Computed values

LaBi2TaO7 (Imma) by r2SCAN => computed least direct gap 2.31 eV
KBi3O4Cl2 (Amm2) by HSE06 => volume 20 Å³/atom
IrW2Ta3 (P-3m1, trigonal) by r2SCAN => density 18.50 g/cm³, energy above competing phases 50 meV/atom, cohesive energy 8.13 eV/atom, states at Fermi level 0.37 per eV per atom
Cd2SrAs2 (P-3m1, trigonal), temperature: 300, grain: 50 by r2SCAN => lattice thermal conductivity along c at 300 K by the Boltzmann equation in r2SCAN 2.38 W/(m K), share of the lattice thermal conductivity in r2SCAN at 300 K that is left in grains of 50 nm 53 %
2H-carborundum (P63mc, hexagonal) by r2SCAN+rVV10 with independent particles and HSE06's gap, where absorption reaches 1 per μm (remark: by direct transitions alone, 2.56 eV above the indirect gap) => photon energy at which absorption reaches 1 per μm 5.72 eV
caesium iodate (R3m, rhombohedral) by r2SCAN => static dielectric constant 6
Pt2Mg2LiP2 (P-4m2, tetragonal) by r2SCAN => share of sunlight that a flat surface absorbs 56 %, plasmonic quality −ε1/ε2 at 633 nm 0.00, reflectance at 633 nm 35 %, transmittance of daylight through a film 10 nm thick 44 %, contrast of the reflectance between polarisations at 633 nm 4 points, ratio of the second-greatest to the greatest of the three principal plasma energies 1
cobalt diphosphide (Pa-3, cubic) by r2SCAN => volume 13 Å³/atom
BiLi2Se2Br (R3m, rhombohedral) by r2SCAN => formation energy -1.1 eV/atom
spinel ZnFe2O4 (Fd-3m) by r2SCAN+U => net magnetic moment 0.0 μB/atom
CaYSn6 (Fm-3m) by r2SCAN => net magnetic moment 0.0 μB/atom
LaB3C3 (Pm-3n, cubic) by PBE0 => band gap by PBE0 1.98 eV
Pt3CaSi2 (C2/m, monoclinic) by r2SCAN => volume 17 Å³/atom
Ge2ICl3 (Pm) by r2SCAN+rVV10 with independent particles and HSE06's gap, at long wavelengths => long-wave birefringence by independent particles 0.284, long-wave refractive index by independent particles 2.23
TlAsO3 (P-31m, trigonal) by a calculation of effective masses (r2SCAN on HSE06's structure, without spin-orbit coupling) => hole mass in the lightest direction 0.90 mₑ, hole mass in the heaviest direction 1.56 mₑ, holes' distance to the next band at their edge 0.96 eV, electrons' least distance to the next band, among the states near their edge 1.93 eV, holes' least distance to the next band, among the states near their edge 0.71 eV
Al4Ru3Li (P4/mmm, tetragonal) by r2SCAN => formation energy -0.6 eV/atom
NbOI2Cl (C2, monoclinic) by optB86b-vdW => density 4.61 g/cm³, energy above competing phases 1 meV/atom
CdAu2Ti (Fm-3m, cubic) by PBEsol => volume 17 Å³/atom
SrGa8 (I4/mmm), wavelength: 800, thickness: 10 by PBEsol => least plasma energy over polarisations 4.41 eV, ratio of the second-greatest to the greatest of the three principal plasma energies 1, reflectance at 800 nm 79 %, plasmonic quality −ε1/ε2 at 800 nm 0.61, lightness L* 91, redness a* 0.00
Zr3Mo2Ga3B (P63/mcm) by r2SCAN => density 7.76 g/cm³, energy above competing phases 38 meV/atom, cohesive energy 5.37 eV/atom, states at Fermi level 0.53 per eV per atom
zirconium fluoride (C2/c, monoclinic) by r2SCAN => density 4.53 g/cm³, energy above competing phases 6 meV/atom, cohesive energy 5.88 eV/atom; vs observed: density = 4.54 g/cm³ (monoclinic), cohesive energy = 5.85 eV per atom (heats of formation)
scandium(III) sulfate (R-3c, rhombohedral) by r2SCAN+rVV10 => net magnetic moment 0.0 μB/atom
Sn3Bi2Sb6 (R-3m) by r2SCAN+rVV10 => share of sunlight that a flat surface absorbs 19 %, plasmonic quality −ε1/ε2 at 633 nm 1.14, reflectance at 633 nm 82 %
CaSiBr (P-3m1, trigonal) by r2SCAN+rVV10 => volume 26 Å³/atom